DFT results

1. La5Ir2Sn in Fmmm, Al substituting for Sn, 1 in 4: r2SCAN+SOC D(E) averaged from about 0.4 eV below to about 0.4 eV above EF 0.898 states/eV per atom
2. CsRbTe₃(110) surface in Cmc2₁, 20.5 Å thick film: r2SCAN+SOC (remark: doubtful: it includes the strain energy of another functional's geometry) γ_surf 0.16 J/m2
3. ZrMo₄(100) surface in I4/m, 14.3 Å thick film: HSEsol D(E) averaged from about 0.2 eV below to about 0.2 eV above EF 0.619 states/eV per atom
4. Ta2NbMo2S10 in P1, N substituting for S (site 5 of 10), 1 in 20: r2SCAN+rVV10+SOC (remark: doubtful: it includes the strain energy of another functional's geometry) substitution energy 1.40 eV
5. MgLa₂N₂(100) surface in I4/mmm, 9.3 Å thick film: r2SCAN mean distance to the closest neighbouring atom 2.288 Å, film thickness (nucleus to nucleus) 7.437 Å, shortest interatomic distance 2.175 Å
6. CaS2O6, Na substituting for Ca in a sheet, 1 in 4: MS1 calculated largest energy gap near the Fermi level 6.142 eV, calculated energy separation between the highest filled and lowest empty states 0.000 eV
7. Ba₂InReO₆ in Fm3̄m, zinc atom occupying an indium lattice site, 1 out of 4: PBEsol D(E) averaged from about 0.4 eV below to about 0.4 eV above EF 0.363 states/eV per atom, near-EF spin polarization 77.96 %, total magnetic moment per cell 7 μB, maximum local spin moment 0.885 μB
8. AgZn₂GaS₂Se₂ in Cm: PBEsol ΔEf -0.55 eV/atom
9. Ag₃GeS₄ in Pmn2₁: r2SCAN+D3(BJ)-ATM D(E) averaged from about 0.4 eV below to about 0.4 eV above EF 0.594 states/eV per atom
10. InAl3As4 in I212121: PBEsol calculated largest energy gap near the Fermi level 1.253 eV, calculated energy separation between the highest filled and lowest empty states 1.253 eV
11. TiNiAs(100) surface in Pnma, 12.3 Å thick film: PBEsol γ_surf 2.06 J/m2
12. Ba₂PdO₂F₂ in I4/mmm: r2SCAN D(E) averaged from about 0.4 eV below to about 0.4 eV above EF 0.409 states/eV per atom
13. Ta₅WAs₆ in Amm2: HSE06 (remark: doubtful: it includes the strain energy of another functional's geometry) ΔEf -0.50 eV/atom
14. YCuAs₂(100) surface in I4/mmm, 9.6 Å thick film: HISS D(E) averaged from about 0.2 eV below to about 0.2 eV above EF 0.192 states/eV per atom
15. Mg₂BrI₃ in Pm, neutral iodine vacancy (site 1 of 3), 24-site supercell: HSE06+D3(BJ) calculated largest energy gap near the Fermi level 2.195 eV, calculated energy separation between the highest filled and lowest empty states 1.252 eV, total magnetic moment per cell 1 μB, maximum local spin moment 0.043 μB
16. SrYAuSe₂S in Pm: M08-SO calculated band gap 3.45 eV
17. Na2CdSiSeS3 in Cm: HSE06 calculated band gap 3.24 eV
18. FeCoHfSi₂(100) surface in I4̄m2, 7.5 Å thick film: r2SCAN D(E) averaged from about 0.2 eV below to about 0.2 eV above EF 0.678 states/eV per atom
19. In₇GaSe₅S₃ in P3m1: HSE06+D3(BJ) calculated largest energy gap near the Fermi level 1.154 eV, calculated energy separation between the highest filled and lowest empty states 1.154 eV
20. LuScB₂O₆ in R3̄, neutral scandium vacancy, supercell size: 40 atoms, reference: pure elements: r2SCAN E_form 15.34 eV
21. Mg₄CoRh₃Si₂ in Amm2: OFR2 (remark: doubtful: it includes the strain energy of another functional's geometry) enthalpy of mixing ΔH_mix from the P4/mbm end members Mg₂Co₂Si and Mg₂Rh₂Si 7.045 meV/atom
22. Sc₆Au₅Ga(010) surface in Cmmm, 14.3 Å thick film: r2SCAN+SOC electron work function 3.75 eV
23. Hf₂ZnC(001) surface in Cmcm, 4.5 Å thick film: r2SCAN+SOC D(E) averaged from about 0.2 eV below to about 0.2 eV above EF 0.600 states/eV per atom
24. VAu3 in P4/nmm: SevenNet-l3i5 (machine-learned potential) (remark: doubtful: it relaxed to a cell whose proportions differ from the given one's by over 8%) C44 29.89 GPa, polycrystalline Poisson's ratio ν (Hill average) 0.445